compound, space group, system, functional, result
cesium iridium fluoride CsIrF6, No. 166, +1.5% uniaxial strain parallel to [0001], SCAN, spin polarisation near the Fermi level -100 %; largest spin moment on one atom 1.282 μB
indium gallium antimonide InGaSb2, No. 156, -, DFT (LDA), bulk modulus 50 GPa